Calculated properties

formula & space group & method & result \\
\hline
Ba3 Co1 O5 & #140 & r2SCAN+U shifted to the HSE06 gap & refractive index n (λ → ∞) 2.08; electronic contribution to the dielectric constant 4.33; real part of the complex refractive index at 589 nm 2.28; long-wavelength refractive-index anisotropy 0.046; birefringence at 589 nm 0.107; direct absorption onset at α = 1 μm⁻¹ 2.16 eV \\
O9 Se2 Ta2 & #14 & r2SCAN shifted to the HSE06 gap & refractive index n (λ → ∞) 1.99; electronic contribution to the dielectric constant 3.96; real part of the complex refractive index at 589 nm 2.04; long-wavelength refractive-index anisotropy 0.036; birefringence at 589 nm 0.038; Abbe number 27 \\
Cl6 Hg1 Rb1 U1 & #163 & r2SCAN+rVV10 shifted to the HSE06 gap & refractive index n (λ → ∞) 2.03; electronic contribution to the dielectric constant 4.10; real part of the complex refractive index at 589 nm 1.23; long-wavelength refractive-index anisotropy 0.080; birefringence at 589 nm 0.554; direct absorption onset at α = 1 μm⁻¹ 1.49 eV \\
Cl3 Hg1 K1 & #12 & r2SCAN+rVV10 shifted to the HSE06 gap & refractive index n (λ → ∞) 1.79; electronic contribution to the dielectric constant 3.20; real part of the complex refractive index at 589 nm 1.83; long-wavelength refractive-index anisotropy 0.146; birefringence at 589 nm 0.164; Abbe number 25 \\
O5 Pa1 Rb5 & #15 & r2SCAN shifted to the HSE06 gap & refractive index n (λ → ∞) 1.72; electronic contribution to the dielectric constant 2.97; real part of the complex refractive index at 589 nm 1.76; long-wavelength refractive-index anisotropy 0.045; birefringence at 589 nm 0.050; Abbe number 29 \\
Na2 O4 Si1 Zn1 & #7 & r2SCAN shifted to the HSE06 gap & refractive index n (λ → ∞) 1.59; electronic contribution to the dielectric constant 2.53; real part of the complex refractive index at 589 nm 1.61; long-wavelength refractive-index anisotropy 0.008; birefringence at 589 nm 0.009; Abbe number 54 \\
Na2TlInO4 & P2/m & r2SCAN shifted to the HSE06 gap & refractive index n (λ → ∞) 2.00; electronic contribution to the dielectric constant 3.99; real part of the complex refractive index at 589 nm 2.08; long-wavelength refractive-index anisotropy 0.107; birefringence at 589 nm 0.120; direct absorption onset at α = 1 μm⁻¹ 3.10 eV \\
Li2SeBr6 & P-31m & r2SCAN+rVV10 shifted to the HSE06 gap & refractive index n (λ → ∞) 2.45; electronic contribution to the dielectric constant 6.02; real part of the complex refractive index at 589 nm 2.76; long-wavelength refractive-index anisotropy 0.075; birefringence at 589 nm 0.119; Abbe number 5.0 \\